Calculations on a Zn atom (neighbours O at 1.94, 2.04 and 2.10 Å; H at 1.66 Å; nearest metal Ga at 3.00 Å; 1.59 Å from the defect) at an O vacancy holding one H (charge -1; as H on metal; the missing O was bonded to 2 In and 2 Zn; nearest metals Zn at 1.6 Å, Zn at 2.2 Å, In at 2.3 Å, In at 2.6 Å and Zn at 3.1 Å) in amorphous InGaZnO4 with r²SCAN ΔSCF (remark: not checked against measurements; a learned potential made the glass; it may ionize in a larger cell; metals trap two of the electrons, and in HSE06 such forms are almost never as stable as charge +1; includes a lasting rearrangement of the glass; without the cell's charged background, about 0.2 eV higher per unit of positive charge) yield an EB(Zn 2p) − ⟨EB(Zn 2p, defect-free film)⟩ of 0.53 eV.

With rev-vdW-DF2, we obtain for the band of the O-H stretch of hydrogen-bonded OH bonded to Hf and Si (one mode per cell) at the reacting site before the step O-H* + O-HfCl3* → (O)2HfCl2* + HCl (earlier: HfCl4 binds at O-H and loses Cl as HCl) on a-SiO₂ terminated by OH at an areal density of 4.1 nm⁻² (1.5 nm² cell) (remark: such values missed their lab check in r2SCAN+rVV10; one small patch, and a learned potential made the glass) a vibrational frequency in the harmonic approximation of 3305 cm-1.